First-principles data

a-InGaZnO (In:Ga:Zn = 3:1:1), O atom (neighbours In at 2.10 Å (which has 6 O), In at 2.12 Å (5 O), In at 2.14 Å (6 O)), quenched, defect-free, sample ID 3, 1 eV broadening applied, energy calibrant: measured ZnO peak by r2SCAN with half a core hole (remark: such values missed their lab check; a learned potential made the glass) -> onset of the O K-edge absorption (where the cross-section reaches 0.25 Mb) 531.12 eV, centroid of the O K-edge absorption (over 528 to 548 eV) 538.26 eV, peak energy of the O K-edge absorption (1st of 4 peaks) 533.3 eV, peak energy of the O K-edge absorption (2nd of 4 peaks) 536.7 eV, peak energy of the O K-edge absorption (3rd of 4 peaks) 538.6 eV, peak energy of the O K-edge absorption (4th of 4 peaks) 544.9 eV
amorphous InGaZnO4 of low density (4.75 g/cm³), O atom (bonded to 1 In, 1 Ga and 1 Zn; 2.95 Å from the defect) at interstitial H (charge -1; as H on metal; nearest metals In at 1.8 Å, Ga at 2.7 Å, Zn at 2.8 Å, Ga at 3.1 Å and In at 3.3 Å) by r2SCAN (remark: not checked against measurements; a learned potential made the glass; usually not the lowest form at this charge; without the cell's charged background, about 0.2 eV higher per unit of positive charge; with the core hole its sign may differ) -> initial-state O 1s binding-energy shift (relative to its element's mean in the defect-free film) 0.50 eV, initial-state O 1s binding-energy shift (relative to the same atom without the defect) -0.12 eV
polar orthorhombic (Pca21) HfO2 with Y on 6.25% of the cation sites and Ta on 6.25% of the cation sites, stress-free, one quasi-random Hf28Y2Ta2O64 cell by r2SCAN+rVV10 -> mean Bader charge of Y 2.25 e, mean Bader charge of Hf 2.73 e, mean Bader charge of Ta 3.04 e, mean Bader charge of O -1.36 e
cubic Mo (Im-3m), under (123)[11-1] shear, all other stress components relaxed by RPBE (remark: the same calculation in r2SCAN missed its lab check) -> ideal shear strength (first peak of the true stress) 16.6 GPa
gas-phase dissociation GeH(NMe2) → GeH + NMe2 by r2SCAN-D4//ωB97X-D3(BJ) (remark: not checked against measurements) -> bond dissociation energy at 0 K 3.19 eV
aqueous cleavage of the Si-O bond of Si(OSi(OH)3)(OH)2-OSi(OH)3 (a cluster model of SiO2) by HF, extra explicit waters: 3, etchant: 1 M, mechanism: associative by PBE0-D3(BJ)/SMD//B3LYP-D4 (remark: this method missed its lab check) -> Gibbs energy of the reactant complex relative to the separated reactants (25 °C) -2.4 kJ/mol, Gibbs energy of the first transition state relative to the separated reactants (Si-F forms, 25 °C) 51.1 kJ/mol, Gibbs energy of the first intermediate relative to the separated reactants (adduct, 25 °C) 35.5 kJ/mol, Gibbs energy of the second transition state relative to the separated reactants (H transfer, 25 °C) 35.1 kJ/mol, Gibbs energy of the second intermediate relative to the separated reactants (adduct, 25 °C) 34.9 kJ/mol, Gibbs energy of the third transition state relative to the separated reactants (Si-O breaks, 25 °C) 37.7 kJ/mol
Cl impurity at the fcc Cu Σ9 (114)[1-10] symmetric tilt GB, 0.92 at/nm² of solute by PBEsol (remark: the same calculation in r2SCAN missed its lab check; a lower structure may exist) -> segregation energy from its most stable site in bulk Cu (negative if bound) (most stable site) -0.48 eV
adsorbate-free Ru(0001), C atom (bonded to 3 H and C) of intact adsorbed acetylacetone (enol), surface coverage 0.99 nm⁻² by r2SCAN ΔSCF on r2SCAN+rVV10 geometries (remark: its lab check passed, but had no case like this) -> core-level C 1s binding energy (from the Fermi level, calibrated to one measured line) 284.81 eV